Task: estimate the GGA-PBE result for a (110) surface slab of AuInSn$_2$ (approximately 7 Å thick, indexed in the ordered unit cell, with Ag on the outermost In sites) (remark: doubtful).
Answer: D(E) averaged from about 0.2 eV below to about 0.2 eV above E$_F$ 0.484 states/eV per atom